1. rock-salt zirconium carbide (Fm3̄m, No. 225), Cd substituting for Zr (Cd_Zr), doped with 25% cadmium: GGA-PBEsol near-Fermi-level density of states (DOS, window half-width ≈ 0.4 eV) 0.331 states/eV per atom